When Li_{Al}-B_{Al} in 2H-AlN (charge -2, C1 symmetry, local vibrational mode: the only one, mainly a stretch of N-B) is calculated with HSE06 at r2SCAN's lattice (remark: may lie within the host's longitudinal optical band), the harmonic frequency ω is 924 1/cm.

We ran hybrid DFT (HSE06) on Mo on Mg's site in MgZnSe2 (P-4m2) (an ordered alloy) and found that its most positive stable charge is 2 e and its lowest stable charge state q is -1 e.

We ran r2SCAN on HSE06 geometries on W_{Hf}-Al_{Zr} in ordered Hf0.5Zr0.5O2 (Pc) (polar orthorhombic phase, Hf and Zr in alternate (001) planes, charge -1, spin 1, about C1 symmetry, nucleus: Al with 6 O at 1.89 to 2.08 Å, part of the defect, 3.19 Å from the atom with the most spin) and found that its ²⁷Al C_Q is 2.41 MHz and its net unpaired spin inside the atomic Voronoi polyhedron is 0.005 electrons.

When a bilayer of BiTeBr (Te-Bi-Br from the bottom) in AbC BaC stacking (sites lettered from the bottom, anions in capitals) is calculated with HSE06 on r2SCAN+rVV10 geometries (remark: not checked against measurements), the calculated bandgap is 1.45 eV.

We ran PBEsol ΔSCF on r2SCAN geometries on Lu_{Hf}-C_{O} in monoclinic HfO2 (charge +3, on the O site with 3 Hf at 2.04 to 2.14 Å, atom: Lu with 6 O at 2.11 to 2.29 Å, part of the defect) (remark: such values missed their lab check, which had only other elements) and found that its Lu 4d XPS chemical shift vs. Lu on the Hf site (q = -1) is 1.06 eV.

We ran r2SCAN+rVV10 on a vacancy of Sn beside an adatom of H in free-standing monolayer 1T-SnS2 (remark: not checked against measurements) and found that its pair binding energy (isolated defects minus complex) for neutral defects is 1.46 eV.

We ran r2SCAN on r2SCAN+rVV10 geometries on a Si atom (in H8NSi3; bonded to 2 H and N, and to N of the surface) of the adsorbed product of the step N-H* + SiH3(NSi2H6) → N-SiH2(NSi2H6)* + H2 on NH2/NH-terminated β-Si3N4(0001) with 6.0 NH2 nm⁻² and 6.0 NH nm⁻² (adsorbed at an areal density of 0.67/nm²) (remark: the product may have lower forms) and found that its ground-state Bader charge of Si is 2.87 e, its Bader charge of Si with the core hole (hole charge included) is 2.43 e and its Bader electrons gained by the adsorbate upon core-hole creation (overestimates the charge transfer) is 0.34.

We ran RPBE//rev-vdW-DF2 on the reaction Cu(hfac)(vtms)* → Cu(vtms)* + hfac* on Al-terminated θ-CuAl2(001) precovered with 13.7 H per nm² (1.83 nm² cell, hfac: hexafluoroacetylacetonate, vtms: vinyltrimethylsilane, SiC5H12) (remark: the surface itself rearranges; the layer rearranges into a higher form than its reference, and a lower one may exist; may include a further rebuilding of the surface; the top lies below the separated reactants or products) and found that its E_TS − E(gas-phase reactant) is -0.12 eV.

When an O atom (bonded to 3 In, 1 Ga and 1 Zn at 1.96 to 2.47 Å) in amorphous oxide with a metal composition of In:Ga:Zn = 3:2:1 (defect-free, melt-quenched sample 4) is calculated with r2SCAN with semicore states (remark: such values missed their lab check; a learned potential made the glass), the ¹⁷O quadrupolar coupling constant C_Q is -2.44 MHz.

When the reaction Al(CH3CH(CH2)CH3)3* → Al(CH3CH(CH2)CH3)2* + CH3CH(CH2)CH3* on Al-terminated RuAl(100) precovered with 1.9 acac per nm² (1.61 nm² cell, acac: acetylacetonate) is calculated with rev-vdW-DF2 (remark: this method missed its lab check on clean surfaces' barriers; the barrier may be too high, as the path starts above the reactants' lowest state; the clean surface was searched harder than the layer; only an estimate, as no saddle converged; it binds differently on the clean surface), the ΔΔE_TS (covered − clean, each vs. gas phase) is 0.13 eV.

When Ag_{Mo} in Mo2C (Pbcn) is calculated with RPBE on r2SCAN geometries (remark: not checked against measurements), the defect formation energy of dissolved Ag, chemical potentials fixed by bulk Ag and bulk Mo is 2.84 eV.

When the aqueous equilibrium [TaO(C2H4NO2)2(OH)(H2O)] ⇌ [TaO(C2H4NO2)2(OH)2]⁻ + H⁺ (ligand, in any protonation state: glycinate) is calculated with ωB97M-V/C-PCM//B3LYP-D4 with no outer waters and a literature proton hydration energy (remark: the same calculation in ωB97M-V/SMD missed its lab check), the pK_a at 25 °C is 7.3.

When ZrO2 + 12.5 at.% Sc + 6.25 at.% W (cation basis), orthorhombic Pbca, antipolar (zero pressure, one Zr26Sc4W2O64 SQS) is calculated with DFT (PBEsol) (remark: not checked against measurements), the energy above the polar orthorhombic phase (Pca2_1) is -6.0 meV per formula unit.

We ran DFT (PBEsol) on O diffusion along the Σ5 (001) twist grain boundary in bcc Mo (remark: the same calculation in r2SCAN missed its lab check) and found that its O_i migration barrier, [310] direction is 1.02 eV and its O_i migration barrier, [-130] direction is 1.02 eV.

We ran r2SCAN+rVV10 on the band of the Hf-O stretch of OH bonded to Hf (mixed with the bend of OH bonded to Hf; the 2nd highest in wavenumber of 3 such; one mode per cell) at the reacting site before the step Hf-O-H* + GaMe3 → Hf-O-GaMe2* + CH4 (earlier: HfCl4 binds at O-H and loses Cl as HCl, then H2O replaces the grafted group's Cl with OH, releasing HCl (three times)) on alpha-cristobalite SiO2 (101) surface carrying 4.9 × 10¹⁴ single silanols/cm² (1.6 nm² surface cell) (remark: such values missed their lab check in r2SCAN+rVV10; less sure, as it couples to atoms that were held) and found that its harmonic frequency ω is 616 1/cm.

We ran ωB97M-V/C-PCM//B3LYP-D4 on rupture of the Si–O linkage of Si(OH)F2-OSi(OH)3 (a molecular model of SiO2) on attack by HF together with HCl in water (explicit solvation by 3 extra waters, 1 molar etchant in preassociated form, associative channel) (remark: this method missed its lab check; the change with temperature is unreliable) and found that its log10 of the Eyring rate constant per bond (s⁻¹) at 80 °C and 1 M preassociated etchant is 5.8.